First-principles data

Ca2ScS3 (P-3m1); r²SCAN; V/N 21 Å³ per atom
orthorhombic Ca-Ir-In compound Ca3Ir2In3 (Pnma); r²SCAN; V/N 25 Å³ per atom
monoclinic C13H8ClNO4 (Cc); r²SCAN+rVV10; V/N 11 Å³ per atom
tetragonal Ba-Sc-Al compound BaSc4Al5 (P4/mmm); r²SCAN; V/N 22 Å³ per atom
Na3GdI2Br4 (C2); r²SCAN+rVV10; V/N 33 Å³ per atom
hexagonal Ni-Zn-Al compound NiZn2Al (P63/mmc); r²SCAN; V/N 14 Å³ per atom
orthorhombic Li6NI2F (Pmmn); r²SCAN; V/N 18 Å³ per atom
orthorhombic Na2AcTcN4 (sodium actinium technetium nitride) (Pmn21); r²SCAN; V/N 17 Å³ per atom